crystal; space group; case; method; remark; result
the gas-phase reaction TaCpCl4 → TaCl4 + Cp; -; -; a collision-limit estimate on ωB97M-V//PBE0-D3(BJ); not checked against measurements; "log10 of an upper bound on the high-pressure rate constant in s⁻¹ (200 °C) -9.8; log10 of an upper bound on the high-pressure rate constant in s⁻¹ (300 °C) -4.6; log10 of an upper bound on the high-pressure rate constant in s⁻¹ (400 °C) -1.0"
a-In–Ga–Zn–O with cation ratio In:Ga:Zn = 1:2:1; -; Ga atom (bonded to 5 O at 1.86 to 2.08 Å), non-defective cell, melt-quench realization 5; r²SCAN with semicore states; "such values missed their lab check; a learned potential made the glass"; quadrupole coupling C_Q of ⁷¹Ga -17.0 MHz
adsorbate-free Ge(100) with buckled Ge-Ge dimers in a p(2×2) arrangement; -; "N atom (bonded to 2 C and Sn, and to Ge of the surface; one of 2 alike) of intact adsorbed Sn(NMe2)4, areal coverage of 0.78 per square nanometer"; r²SCAN ΔSCF on r²SCAN+rVV10 geometries; "its lab check passed, but had no case like this; at best metastable, as a reacted form is lower; less sure, as electrons probably drifted into a level that the hole pulls down"; core-level N 1s binding energy (from the vacuum level of the adsorbate-free surface, calibrated to one measured line) 403.95 eV
α-aluminum(III) oxide; R-3c; tellurium atom occupying an oxygen lattice site (Te_O), net magnetization 0 μB (q = +2), 1 μB (q = +1); r²SCAN + one-dimensional multiphonon theory with HSE06 coupling; such values missed their lab check badly, and real capture can be far faster; direct multiphonon capture cross-section at 300 K (hole capture at charge +1) 2.8e-23 cm²
individual Al ad-atom on Al(111) whose topmost layer has one in four atoms replaced by Ag; -; -; transition-state theory on PBEsol with r²SCAN+rVV10's prefactor; "not checked against measurements; the added element's arrangement is assumed; only a scale, as the barrier is under 3 kT"; rate per path of hopping in the easiest direction (400 °C) 2.6e+11 s⁻¹
the aqueous cleavage of the Si-F bond of Si(SiH3)3-F (a cluster model of silicon after a halogen's etch) by water; -; 4 further explicit waters, in pure water, associative path; r²SCAN-D4/SMD//B3LYP-D4; "this method missed its lab check; no saddle was found, so a constrained structure stands in for it"; Gibbs energy of the first transition state relative to the separated reactants (Si-O forms, 25 °C) 42.9 kJ/mol
amorphous As2Se3; -; one He atom, at one cell's bottleneck, centred 2.47 Å from the nearest atom of the undisturbed glass, closest contact He to As 2.77 Å, at the transition state; r²SCAN+rVV10; a learned potential made the glass; "Bader charge of He -0.04 e; largest displacement of an atom of the glass 0.36 Å; strain energy of the glass 0.10 eV"
a 2-atom Ti cluster on bare RuAl(110); -; lowest form found, unreacted with the surface; GGA-PBEsol; the same calculation in r2SCAN+rVV10 missed its lab check; "binding energy per atom against isolated adatoms (positive if bound) -0.12 eV; energy to detach one atom as an isolated adatom -0.23 eV; energy per atom relative to the bulk metal -0.64 eV; binding energy per atom against free atoms (positive if bound) 6.46 eV"
cubic aluminum monophosphide; -; platinum atom occupying an aluminum lattice site (Pt_Al); r²SCAN; -; "Bader charge of the Pt atom (defect charge +2) -0.22 e; Bader charge of the Pt atom (defect charge -2) -0.42 e"
glassy LaAlO3; -; reaction La-O + HCl → La-Cl + H-O of one molecule with one La-O bond, at a representative 2.67 Å La–O bond, with the attacked La coordinated by 7 O, and the leaving O by 1 Al and 3 La at 100°, 102° and 103° to that bond; PBE0-D3(BJ) on r²SCAN+rVV10 geometries; "a learned potential made the glass; the molecule falls apart with no barrier"; calculated gap of the cell at Γ (in the product) 5.94 eV
wurtzite GaN; P63mc; Zn on Ga's site next to interstitial F, in its lowest form at each charge; HSE; "the pair may not be bound; a charge isn't stable at this strain; not checked against measurements"; transition level above the valence band top at +2% biaxial strain in the (001) plane (-1/-2) 1.269 eV
single P atom adsorbed on monolayer 1T-SnS2; -; -; GGA-PBEsol; not checked against measurements; adsorption energy from the free atom (negative if bound) -2.168 eV
a-In–Ga–Zn–O with cation ratio In:Ga:Zn = 1:1:4; -; O atom (bonded to 1 In, 1 Ga and 2 Zn at 1.87 to 2.16 Å), non-defective cell, melt-quench realization 5; r²SCAN with semicore states; "such values missed their lab check; a learned potential made the glass"; quadrupole coupling C_Q of ¹⁷O -2.41 MHz
ZrSSe/PtSe2 heterobilayer (top/bottom) in AbC/BaC stacking, upper layer S-Zr-Se bottom to top; -; stacking notation starts at the bottom, capitals mark anions, common in-plane lattice imposed on the layers; HSE06 on r²SCAN+rVV10 geometries; not checked against measurements; "valence band maximum relative to the vacuum above (at Γ) -6.156 eV; share of the valence band maximum on layer 1 from the bottom 98 %; share of the valence band maximum on layer 2 from the bottom 2 %; conduction band minimum relative to the vacuum above (at M) -5.061 eV; share of the conduction band minimum on layer 1 from the bottom 1 %; share of the conduction band minimum on layer 2 from the bottom 99 %"
gaseous Mo(CO)(N2); -; name: carbonyl(dinitrogen)molybdenum; binary-encounter-Bethe (BEB) theory on G0W0 levels//ωB97X-D3(BJ); "not checked against measurements; a ground state's spin is unsure"; "total electron-impact ionization cross section at 8 eV 0.520 Å²; total electron-impact ionization cross section at 10 eV 1.86 Å²; total electron-impact ionization cross section at 12 eV 3.05 Å²; total electron-impact ionization cross section at 15 eV 4.50 Å²; total electron-impact ionization cross section at 20 eV 7.02 Å²; total electron-impact ionization cross section at 30 eV 10.5 Å²"
single Mo adatom on 3% biaxially tensile-strained Ag(111); -; -; RPBE; not checked against measurements; hopping diffusion barrier in the easiest direction 0.025 eV
reaction 5 MoBr4(g) + 29/3 SiH3CH3(g) → Mo5Si3(s) + 20/3 SiBr3CH3(g) + 13 H2(g) + 3 CH4(g); -; -; rev-vdW-DF2; this method missed its lab check, putting depositions too far uphill; "electronic reaction energy -16.89 eV; reaction free energy with each gas at 1 bar (200 °C) -19.77 eV; reaction free energy with each gas at 1 bar (300 °C) -20.32 eV; reaction free energy with each gas at 1 bar (400 °C) -20.89 eV"
rutile SnO2; P42/mnm; Ga on Sn's site next to Ga on Sn's site, in its lowest form at each charge; r²SCAN; "the supercell may bias an open shell's anisotropy; not checked against measurements"; "slope of the formation energy with tensile biaxial strain in the (001) plane (charge -1, Fermi level at the valence band top) 74 meV/%; slope of the formation energy with tensile strain under uniaxial stress along [100] (charge -1, Fermi level at the valence band top) 15 meV/%"
a-InGaO (In:Ga = 1:2); -; "Ga atom (bonded to 4 O; 3.99 Å from the defect) at interstitial H (charge -1; as a hydroxyl; nearest metals Ga at 2.4 Å, In at 2.6 Å, Ga at 2.7 Å, Ga at 2.8 Å and Ga at 3.1 Å)"; r²SCAN; "not checked against measurements; a learned potential made the glass; metals trap two of the electrons, and in HSE06 such forms are almost never as stable as charge +1; includes a lasting rearrangement of the glass; without the cell's charged background, about 0.2 eV higher per unit of positive charge; with the core hole its sign may differ"; "initial-state Ga 1s binding-energy shift (relative to its element's mean in the defect-free film) 0.20 eV; initial-state Ga 1s binding-energy shift (relative to the same atom without the defect) 0.05 eV"
aqueous cleavage of the Sn-O bond of Sn(CH3)(OH)2-OSn(OH)2CH3 (a cluster model of a tin-oxo resist) by F⁻; -; extra explicit waters: 3, etchant: 1 M, path: new group binds to the metal first; ωB97M-V/C-PCM//B3LYP-D4; "this method missed its lab check; the metal has fewer neighbors than in many solids, so may react far more easily than its film; the metal may hold too few waters; ωB97M-V's barriers on metals are below measured ones; forms with a further bridge, which can be much lower, were left out"; log10 of the Eyring rate per bond in s⁻¹ (25 °C, 1 mol/L of etchant) 6.0
the aqueous equilibrium [Bi(C2H8N2)(H2O)5]³⁺ + C2H8N2 ⇌ [Bi(C2H8N2)2(H2O)4]³⁺ + H2O; -; ligand, in any protonation state: ethylenediamine; ωB97M-V/SMD//B3LYP-D4 with 12 explicit outer waters; "this method missed its lab check; the method's mean absolute error on like measurements is 2.5 log units; a structure keeps a stray imaginary mode"; "log10 of the binding constant at 25 °C 7.9; standard Gibbs energy of reaction at 25 °C -45.1 kJ/mol"
the reaction Rh(acac)3* → Rh(CH3C(O)CHC(CH2)O)(acac)2* + H* on Rh(211) precovered with 1.1 acac per nm²; -; 1.78 nm² cell, acac: acetylacetonate; harmonic transition-state theory on RPBE//rev-vdW-DF2; "the barrier may be too high, as the path starts above the reactants' lowest state; any barrier to entering the layer is left out; may be too fast, as any rise to the separated fragments isn't counted"; log10 of the reaction probability per collision from the gas (300 °C, if the layer doesn't block it) -32.6
In on Si's site with added H near the interface of SiO2 on Si(001) (model 3); -; 3.4 Å into the Si from interface 1; HISS; "one site in one model; the passivant doesn't stay bonded at the defect; its rebonding leaves an atom further out short of a bond; its depth differs with its charge; not checked against measurements"; binding energy (positive if bound) relative to a free H atom (charge -1 before and after) 0.83 eV
perovskite BaTiO3/BaSnO3 (001) superlattice; -; 1/1 layers, free-standing relaxed cell, Amm2 space group; r²SCAN+rVV10; not checked against measurements; "share of O in the valence band edge 0.99; share of Sn in the conduction band edge 0.41; share of O in the conduction band edge 0.30; share of Ti in the conduction band edge 0.29"
ZrO2; Pca21; Rh on Zr's site; r²SCAN; -; "distance from the Rh atom to its nearest neighbour, O (charge -5) 2.05 Å; displacement of the Rh atom from the lattice site (charge -5) 1.28 Å"
monoclinic hafnium(IV) oxide; -; silicon–tantalum defect pair (Si_Hf–Ta_Hf), lowest-energy structure taken separately for each charge; HSE; not checked against measurements; "relaxation volume (charge -1, Fermi level at the valence band top) 4.4 Å³; relaxation volume (charge -1, Fermi level at the conduction band bottom) 4.3 Å³; slope of the formation energy with tensile biaxial strain in the (001) plane (charge -1, Fermi level at the valence band top) 16 meV/%; slope of the formation energy with tensile strain under uniaxial stress along [100] (charge -1, Fermi level at the valence band top) -107 meV/%"
Al segregated at the Σ7 (321)[-111] symmetric tilt grain boundary in fcc Ir; -; area per solute atom of 0.83 nm²; r²SCAN; only its sign was checked against measurements; "Rice-Wang change in the work of separation per solute atom (negative if embrittling) (solute at its most stable site on either fracture surface) -0.93 eV; change in the work of separation per area (solute at its most stable site on either fracture surface) -0.18 J/m²"
β-gallium sesquioxide; -; zinc–zirconium defect pair (Zn_Ga–Zr_Ga), charge +1, spin 1/2, on the Ga site with 4 O at a mean 1.84 Å and the Ga site with 6 O at a mean 2.00 Å, about C1 symmetry, nucleus: Zr with 6 O at 1.97 to 2.21 Å, part of the defect, 4.67 Å from the atom with the most spin; HSE; "the isotropic part is numerically unsure by about 3 MHz; the isotropic part lacks core polarization"; "principal ⁹¹Zr hyperfine value (smallest in size) 0.11 MHz; principal ⁹¹Zr hyperfine value (middle in size) 0.18 MHz; principal ⁹¹Zr hyperfine value (largest in size) -0.20 MHz"
[Hf(OH)4(H2O)2](aq) + C4H6O5 ⇌ [Hf(C4H3O5)(OH)(H2O)3](aq) + 2 H2O; -; ligand, in any protonation state: L-malate; ωB97M-V/SMD//B3LYP-D4 with 12 explicit outer waters; not checked against measurements, and ωB97M-V/SMD's mean absolute error on binding constants is 2.5 log units; "log10 of the equilibrium constant at 25 °C 11.9; standard Gibbs energy of reaction at 25 °C -68.1 kJ/mol"
glassy La2Hf2O7; -; reaction La-O + HCl → La-Cl + H-O of one molecule with one La-O bond, lowest of all such bonds tested; r²SCAN on r²SCAN+rVV10 geometries; "the same calculation in r2SCAN+rVV10 missed its lab check on reaction energies; a learned potential made the glass; the search is unsure in glasses with a metal; the attacked bond doesn't fully break; the energy may include a settling of the glass"; reaction energy (from the free gas and the empty glass, negative if favourable) -1.99 eV
a-In–Ga–Zn–O with cation ratio In:Ga:Zn = 3:2:1; -; "O atom (bonded to 1 In, 2 Ga and 1 Zn; 3.33 Å from the defect) at interstitial H (charge +1; as a hydroxyl; nearest metals Ga at 2.4 Å, Zn at 2.5 Å, Ga at 2.8 Å, Zn at 2.9 Å and Ga at 3.1 Å)"; r²SCAN; "not checked against measurements; a learned potential made the glass; without the cell's charged background, about 0.2 eV higher per unit of positive charge; with the core hole its sign may differ"; "initial-state O 1s binding-energy shift (relative to its element's mean in the defect-free film) 0.26 eV; initial-state O 1s binding-energy shift (relative to the same atom without the defect) 0.18 eV"
a-In–Ga–Zn–O with cation ratio In:Ga:Zn = 1:4:1; -; "Zn atom (neighbours O at 1.91, 1.96 and 2.04 Å; H at 1.72 Å; nearest metal Zn at 2.76 Å; 1.72 Å from the defect) at an O vacancy holding two H (charge 0; as two H on metals; the missing O was bonded to 1 In, 1 Ga and 2 Zn; nearest metals Zn at 1.9 Å, Zn at 2.0 Å, In at 2.2 Å, Ga at 2.3 Å and Ga at 3.6 Å)"; r²SCAN; "not checked against measurements; a learned potential made the glass; includes a lasting rearrangement of the glass; with the core hole its sign may differ"; "initial-state Zn 1s binding-energy shift (relative to its element's mean in the defect-free film) 0.86 eV; initial-state Zn 1s binding-energy shift (relative to the same atom without the defect) 0.58 eV"